Calculated properties

With r2SCAN with semicore states, we obtain for an O atom (bonded to 2 Ga and 1 Zn at 1.86 to 2.03 Å) in amorphous InGaZnO4 of low density (4.75 g/cm³) (defect-free, quenched sample 3) (remark: such values missed their lab check; a learned potential made the glass) an electric quadrupole coupling constant C_Q of the O-17 nucleus of 5.74 MHz.